Q: What does DFT-r2SCAN give for an In atom (bonded to 6 O; 3.78 Å from the defect) at interstitial H (charge -1; as H on metal; nearest metals Zn at 1.7 Å, Ga at 1.9 Å, Zn at 2.4 Å, Ga at 2.5 Å and In at 3.4 Å) in amorphous In-Ga-Zn oxide (In:Ga:Zn = 1:2:1) (remark: not checked against measurements; a learned potential made the glass; usually not the lowest form at this charge; without the cell's charged background, about 0.2 eV higher per unit of positive charge; with the core hole its sign may differ)?
A: The In 1s XPS binding energy shift (initial-state approximation) referenced to the mean of all In sites in the defect-free film is -0.34 eV and the defect-induced initial-state shift in the In 1s binding energy of the same atom is -0.03 eV.